Simulation summary

## calcium nitride fluoride (Ca₂NF) in Fd3̄m, (001) surface, thickness t = 4.9 Å
N12 results
IP: 2.52 eV

## YIrZn₄ in F4̄3m, neutral Zn vacancy, 24 atoms per supercell, pure elements as reference
HSE results
remark: doubtful: it includes the strain energy of another functional's geometry
formation energy E_f: 1.53 eV

## Hf₂AgCu in P4mm, substitutional Zn impurity at the Ag site, site fraction 1/8
r2SCAN+rVV10 results
near-Fermi-level density of states (DOS, window half-width ≈ 0.4 eV): 0.476 states/eV per atom

## (100) Ba₂ThS₆ surface in P4₂/nmc, thickness t = 10.9 Å
r²SCAN results
E_vac − E_CBM: 3.09 eV

## Tl₄InBr₅ in I4/m
HISS+SOC results
calculated band gap: 2.56 eV

## HfTaGe in I4/mmm, substitutional Zn impurity at the Ge site, site fraction 1/10
r²SCAN results
near-Fermi-level density of states (DOS, window half-width ≈ 0.4 eV): 0.506 states/eV per atom

## (110) Mg₅Sn₂ surface in Ibam, thickness t = 13.1 Å
BLYP results
near-Fermi-level density of states (DOS, window half-width ≈ 0.2 eV): 0.335 states/eV per atom

## (010) FeGaGe surface in Fddd, thickness t = 6.4 Å
HSE results
work function Φ: 3.95 eV

## La₂FeZnO₆ in R3̄, neutral Fe-on-La antisite defect, 40-atom simulation cell
r2SCAN+rVV10 results
cell spin magnetic moment: 21 μ_B
largest on-site spin moment: 4.014 μ_B

## La₅Pb₃Sb in P6₃/mcm, neutral Pb vacancy, 36 atoms per supercell, pure elements as reference
HSE results
remark: doubtful: it includes the strain energy of another functional's geometry
formation energy E_f: 2.92 eV

## In₈P₅As₂Sb in Amm2, neutral In vacancy (site 2 of 4), 32 atoms per supercell, pure elements as reference
PET-OMat-S (machine-learned potential) results
formation energy E_f: 2.10 eV

## (112̄0) SrPdTe surface in P6̄m2, thickness t = 9.2 Å
GGA-PBEsol results
surface energy σ: 0.76 J/m2